Calculated properties

Within DFT (r2SCAN), NbPN3 [Amm2] is found to have an average partial charge on niobium by Bader partitioning of 2.18 e, an average partial charge on phosphorus by Bader partitioning of 3.57 e and an average partial charge on nitrogen by Bader partitioning of -1.92 e.

Within r2SCAN+rVV10, triclinic C18H17N3OS [No. 2] is found to have an average partial charge on carbon by Bader partitioning of 0.14 e, an average partial charge on hydrogen by Bader partitioning of 0.07 e, an average partial charge on oxygen by Bader partitioning of -1.20 e, an average partial charge on nitrogen by Bader partitioning of -0.95 e and an average partial charge on sulfur by Bader partitioning of 0.41 e.